Within HSE06, a (110)-cut slab of intermetallic MgZrAg (thickness ≈ 12 Å, indices referred to the ordered cell, Au substituted for the outermost Ag) is found to have a work function of 4.0 eV.

ClHK2O (space group P21/m) was studied in r²SCAN+D3(BJ), where its conduction-band effective mass equals 0.46 m_0.

The Zn(Al) defect in intermetallic BaCaCuAl (space group R3m) (1 of 7 replaced) was studied in HISS, where its density of electronic states g(E) within roughly 0.4 eV on either side of the Fermi level equals 0.731 states/eV per atom.

A (101)-oriented surface of intermetallic CaPd2Au4 (space group I4/mmm) (8.4 Å thick) was studied in rev-vdW-DF2 (remark: doubtful), where its density of electronic states g(E) within roughly 0.2 eV on either side of the Fermi level equals 0.392 states/eV per atom.

The neutral Vac(Co) defect in intermetallic Ti4CoZn3 (space group P4/mmm) (32 atoms per supercell, pure elements as reference) was studied in r²SCAN (remark: doubtful: a missing or small moment may come from starting with too little spin, or none), where its defect formation enthalpy ΔH_f equals 1.4 eV.

Within HSE06, intermetallic La2Ru2Al (space group Immm) is found to have a density of electronic states g(E) within roughly 0.2 eV on either side of the Fermi level of 0.462 states/eV per atom.

The Ni(Pd) defect in intermetallic MgPd2Au5 (space group Pbam) (1 of 8 replaced) was studied in PBEsol, where its substitution energy E_sub equals 0.8 eV.

Within r²SCAN, the In(Sr) defect in intermetallic CsSrBi (space group P4/nmm) (1 of 8 replaced) is found to have a length of lattice vector a of 5.712 Å, a c-axis lattice parameter of 9.090 Å, a mean dopant–neighbour distance over the 4 closest atoms of 3.285 Å and a relative change in volume per atom of -2.313 %.

A (010)-oriented surface of Cd3S3TeZn (space group Cm) (6.2 Å thick) was studied in r²SCAN, where its conduction band minimum below the vacuum level equals 3.7 eV.

A (010)-oriented surface of Ag2GeSSe2 (space group Cmc21) (7.1 Å thick) was studied in r²SCAN, where its surface energy γ equals 0.2 J/m^2.

Within PBEsol, the neutral Vac(Ba) defect in barium strontium germanide (BaSrGe2) (space group Pmc21) (32-site supercell) is found to have a density of electronic states g(E) within roughly 0.4 eV on either side of the Fermi level of 0.423 states/eV per atom.

A (001)-oriented surface of zirconium cobalt germanide (Zr2CoGe) (space group P21/m) (20.6 Å thick) was studied in r²SCAN+rVV10, where its density of electronic states g(E) within roughly 0.2 eV on either side of the Fermi level equals 0.838 states/eV per atom.